Computed values

Task: estimate the HSE06 result for the (100) facet of SrNbO3 in I4/mcm (t_film = 5.7 Å).
Answer: theoretical band gap 0.0 eV

Q: What does SevenNet-l3i5 (machine-learned potential) give for YLuTa2O8 in C2?
A: The shear modulus (Hill average) is 68.42 GPa, the Young's modulus (Hill average) is 178.4 GPa and the Poisson's ratio (Hill average) is 0.304.

Q: What does r2SCAN+D3(BJ)-ATM give for LaCu2Bi2S2O4 in C2/m?
A: The density of states within about 0.4 eV of the Fermi level is 0.358 states/eV per atom.

Task: estimate the PBE0 result for YInSe3 in R3m.
Answer: theoretical widest gap near the Fermi level 2.178 eV and theoretical gap between filled and empty levels 2.178 eV

Q: What does MACE-MPA-0 (machine-learned potential) give for Ta3V3Rh2 in R32 (remark: without LO-TO splitting)?
A: The top optical phonon is 247 cm-1.

Task: estimate the MACE-MPA-0 (machine-learned potential) result for the (010) facet of Rb2Pd3S4 in Fddd (t_film = 5.4 Å).
Answer: surface energy 0.6 J/m2

Task: estimate the r2SCAN result for the (100) facet of Na2Fe2OSe2 in I4/mmm (t_film = 4.0 Å).
Answer: theoretical band gap 0.3 eV

Task: estimate the HSE06 result for Cu_{Cd} in Fr2CdTe2 in Ibam (1 in every 6 substituted).
Answer: substitution energy 1.7 eV

Q: What does HSE12 give for a 2D slab of Hf2STe3 in C2/m (3-layer stack)?
A: The ionization energy is 5.0 eV.

Q: What does PBEsol give for Cd3Zn2Te5 in I-4m2?
A: The elastic Debye temperature is 181.3 K.

Task: estimate the LDA result for RuNiCu in Imm2.
Answer: density of states within about 0.2 eV of the Fermi level 1.489 states/eV per atom and mean Fermi velocity 2.089 10⁵ m/s

Task: estimate the EAM (force field) result for Pd8Ag in I4/mmm.
Answer: bulk modulus 183 GPa

Q: What does PET-OMAD-S (machine-learned potential) give for Cu5Si in P-62m?
A: The energy of formation is -0.1 eV/atom.

Q: What does SOGGA give for Sr2AsBr in I4_1/amd (remark: doubtful)?
A: The static permittivity is 13.

Task: estimate the PBEsol result for BaCaZn2Sn2 in P-3m1 (remark: doubtful: it relaxed to a cell whose proportions differ from the given one's by over 8%).
Answer: density of states within about 0.4 eV of the Fermi level 0.272 states/eV per atom

Task: estimate the HSE12 result for BaCuAlSi2 in I-4m2.
Answer: density of states within about 0.4 eV of the Fermi level 0.155 states/eV per atom